DFT results

Crystal & System & Functional & Remark & ΔEa,app (covered − clean), with gas-phase reference states [eV] \\
\hline
surface reaction Zn(C2H5)2_ads → Zn(C2H5)_ads + C2H5_ads on Ru(0001) with a Zn precoverage of 15.7 × 10¹⁴ atoms/cm² & periodic surface cell of 1.02 square nanometres & r²SCAN+rVV10//rev-vdW-DF2 & the same calculation in rev-vdW-DF2 missed its lab check on clean surfaces' barriers; the clean surface's value is doubtful & 0.85 \\
decomposition of Ti(CH3)Cl3* into Ti(CH2)Cl3* and H* over Si-terminated C54 TiSi2(111) with N(CH3)2 preadsorbed at 3.7 × 10¹⁴ cm⁻² & periodic surface cell of 1.36 square nanometres & optB88-vdW//rev-vdW-DF2 & the same calculation in rev-vdW-DF2 missed its lab check on clean surfaces' barriers; the barrier may be far too high, as the path may not begin at the reactant's lowest pose; it binds differently on the clean surface & 0.74 \\
Al(CH3)2Cl* dissociation to Al(CH3)2* and Cl* on the Al/Ir-terminated IrAl(110) surface with 15.6 preadsorbed Ir atoms per nm² & periodic surface cell of 1.02 square nanometres & r²SCAN+rVV10//rev-vdW-DF2 & the same calculation in rev-vdW-DF2 missed its lab check on clean surfaces' barriers; the barrier may be far too high, as the path may not begin at the reactant's lowest pose; the clean surface's value is doubtful & -0.57 \\
formation of COOH* and H* from HCOOH* on the Mo(110) slab with EtCp preadsorbed at a surface density of 2.3 nm⁻² & periodic surface cell of 1.75 square nanometres & r²SCAN+rVV10//rev-vdW-DF2 & the same calculation in rev-vdW-DF2 missed its lab check on clean surfaces' barriers; the barrier may be far too high, as the path may not begin at the reactant's lowest pose; the clean surface's cell may differ in width & 0.16 \\
H abstraction from CH3CH2OH* forming CH3CHOH* and H* on Ir(111) functionalized with 3.1 acac per nm² & 1.61 nm² cell, acac: acetylacetonate & RPBE//rev-vdW-DF2 & the layer has a lower arrangement that the search missed; the search may have missed a lower arrangement of the layer; the clean surface's cell may differ in width & 1.45 \\
reaction Cu(P(CH3)3)(acac)* → Cu(P(CH3)3)* + acac* on Al-terminated θ-CuAl2(001) precovered with 8.2 O per nm² & 1.83 nm² cell, acac: acetylacetonate & optB88-vdW//rev-vdW-DF2 & the same calculation in rev-vdW-DF2 missed its lab check on clean surfaces' barriers; the layer has a lower arrangement that the search missed; the saddle has no imaginary mode on a rigid slab; the surface itself rearranges; counts from the reactant's rearranged layer; the search may have missed a lower arrangement of the layer; the saddle is mainly another motion than the bond's breaking; it binds differently on the clean surface; the clean surface's cell may differ in width; the clean surface's value is doubtful & 0.03 \\
adsorbed SiH2I2 → adsorbed SiHI2 + adsorbed H on Co/Si-terminated CoSi(100) bearing 3.2 Me-amd ligands per nm² & 1.56 nm² cell, Me-amd: N,N'-dimethylacetamidinate & rev-vdW-DF2 & this method missed its lab check on clean surfaces' barriers; the layer has a lower arrangement that the search missed; the barrier may be too low, as DFT didn't follow the whole path; it binds differently on the clean surface; the clean surface's cell may differ in width; the clean surface's value is doubtful & 1.81 \\
splitting of surface-bound SiH2I2 into adsorbed SiHI2 and one hydrogen adatom on the silicon-terminated (10-12) face of TaSi2 precovered with 9.2 chlorine atoms per square nanometer & periodic surface cell of 1.53 square nanometres & rev-vdW-DF2 & this method missed its lab check on clean surfaces' barriers; the layer has a lower arrangement that the search missed; the surface itself rearranges; counts from the reactant's rearranged layer; the top may be too high, as its layer is in a higher form than the reactant's; may include a further rebuilding of the surface; the layer is metastable; it binds differently on the clean surface; the clean surface's value is doubtful & 2.75 \\
transfer of one iodine atom from ScI3* to the surface, leaving ScI2*, on Al3Sc(111) (Al/Sc-terminated, 8.6 preadsorbed CH3/nm²) & periodic surface cell of 1.16 square nanometres & r²SCAN+rVV10//rev-vdW-DF2 & the same calculation in rev-vdW-DF2 missed its lab check on clean surfaces' barriers; it binds differently on the clean surface & 3.05 \\
dissociation of adsorbed Ti(CH3)Cl3 into adsorbed TiCl3 and CH3 on Al-terminated Al3Ti(110) with 17.1 preadsorbed H atoms per nm² & periodic surface cell of 1.4 square nanometres & r²SCAN+rVV10//rev-vdW-DF2 & the same calculation in rev-vdW-DF2 missed its lab check on clean surfaces' barriers; the saddle has no imaginary mode on a rigid slab; the layer rearranges into a higher form than its reference, and a lower one may exist; the search may have missed a lower arrangement of the layer; it binds differently on the clean surface & 0.70 \\
the reaction Rh(CH2CHCH2)3* → Rh(CH2CHCH2)2(CH2CHCH)* + H* on Rh(111) precovered with 10.2 O per nm² & 1.57 nm² cell & r²SCAN+rVV10//rev-vdW-DF2 & the same calculation in rev-vdW-DF2 missed its lab check on clean surfaces' barriers; the clean surface was searched harder than the layer; the slab's lower magnetic state isn't used; it binds differently on the clean surface & -0.16 \\
reaction NiCp(NO)* → Ni(cyclo[CCHCHCHCH])(NO)* + H* on Al/Ni-terminated NiAl(110) precovered with 3.0 (Cp) per nm² & periodic surface cell of 1.64 square nanometres & RPBE//rev-vdW-DF2 & the clean surface's cell may differ in width & 1.20 \\
Si3H8* dissociation to SiH3SiH2SiH2* + H* on the (111) face of Si-terminated NiSi2 carrying 7.8 CO per nm² & periodic surface cell of 1.15 square nanometres & optB88-vdW//rev-vdW-DF2 & the same calculation in rev-vdW-DF2 missed its lab check on clean surfaces' barriers; the layer has a lower arrangement that the search missed; the surface itself rearranges; counts from the reactant's rearranged layer; the top may be too high, as its layer is in a higher form than the reactant's; the layer is metastable; it binds differently on the clean surface & -0.22 \\
the reaction SiH2Cl2* → SiH2Cl* + Cl* on Ni/Si-terminated NiSi(111) precovered with 1.9 (Cp) per nm² & 1.54 nm² cell & optB88-vdW//rev-vdW-DF2 & the same calculation in rev-vdW-DF2 missed its lab check on clean surfaces' barriers; getting through the layer probably has a higher barrier; only an estimate, as no saddle converged; the clean surface's cell may differ in width; the clean surface's value is doubtful; it binds differently on the clean surface & -0.32 \\
reaction H2* → 2 H* on Ru/Si-terminated CsCl-type RuSi(110) precovered with 14.4 Si per nm² & periodic surface cell of 0.97 square nanometres & optB88-vdW//rev-vdW-DF2 & the same calculation in rev-vdW-DF2 missed its lab check on clean surfaces' barriers; it binds differently on the clean surface & 0.98 \\
loss of SiH3 from adsorbed Si3H8, giving SiH3SiH2* and SiH3*, on Si-terminated NbSi2(10-12) already carrying 7.8 CH3O per nm² & periodic surface cell of 1.53 square nanometres & optB88-vdW//rev-vdW-DF2 & the same calculation in rev-vdW-DF2 missed its lab check on clean surfaces' barriers; the surface itself rearranges; only an estimate, as no saddle converged; it binds differently on the clean surface; the clean surface's value is doubtful & 3.18 \\
the reaction Ru(Me-amd)2(CO)2* → Ru(CH3NC(CH3)NCH2)(Me-amd)(CO)2* + H* on Al-terminated RuAl(100) precovered with 1.9 CH3CH(CH2)CH3 per nm² & 1.61 nm² cell, Me-amd: N,N'-dimethylacetamidinate & RPBE//rev-vdW-DF2 & it binds differently on the clean surface & 0.04 \\
Pt(CH3)2(CO)2* → Pt(CH2)(CH3)(CO)2* + H* elementary reaction on Si-terminated PtSi ((011) facet, axes b < a < c) with an Cl precoverage of 5.7 per nm² & periodic surface cell of 1.58 square nanometres & rev-vdW-DF2 & this method missed its lab check on clean surfaces' barriers; the surface itself rearranges; it binds differently on the clean surface & 1.95 \\
reaction TaI* → Ta* + I* on Al-terminated Al3Ta(110) precovered with 17.2 Al per nm² & periodic surface cell of 1.4 square nanometres & optB88-vdW//rev-vdW-DF2 & the same calculation in rev-vdW-DF2 missed its lab check on clean surfaces' barriers; the barrier may be far too high, as the path may not begin at the reactant's lowest pose; the surface itself rearranges; only an estimate, as no saddle converged; the top lies below the separated reactants or products & -0.39 \\